compound & space group & theory & remark & formation energy [eV/atom] \\
\hline
HfZrCo$_2$Ni$_2$Zn$_2$ & P$\bar{4}$m2, no. 115 & HSE & doubtful: it includes the strain energy of another functional's geometry & -0.18 \\
Hf$_4$PbC$_2$As & P$\bar{6}$m2, no. 187 & GGA-PBEsol & - & -0.90 \\
Rb$_6$O$_2$ClBr & Cmmm, no. 65 & r²SCAN & - & -1.51 \\
TaAu & P4/mmm, no. 123 & LDA & - & -0.10 \\
MgHgSn$_2$O$_6$ & R3, no. 146 & MACE-MPA-0 (machine-learned potential) & - & -1.72 \\
Ag$_3$Cu$_2$NiSn$_2$ & R3m, no. 160 & GGA-PBEsol & - & 0.02 \\
CsKI$_2$O$_6$ & Pm, no. 6 & GGA-PBEsol & - & -1.11 \\
BaRu$_2$GeP & I4mm, no. 107 & rSCAN & doubtful: it includes the strain energy of another functional's geometry & -0.78 \\
MgMn3SeSTe2 & #8 & HSE & - & -0.98 \\
Au$_7$Ni$_3$ & C2/m, no. 12 & GGA-PBEsol & - & 0.07 \\
FeNiMn$_2$O$_6$ & R3, no. 146 & r²SCAN & not the ground state & -1.77 \\
Hf$_2$CrIr & P4/mmm, no. 123 & GGA-PBEsol & - & -0.44 \\